Q: What does r2SCAN+rVV10 give for Os2As2TeSe (P21)?
A: The formation energy from the elements is -0.21 eV per atom.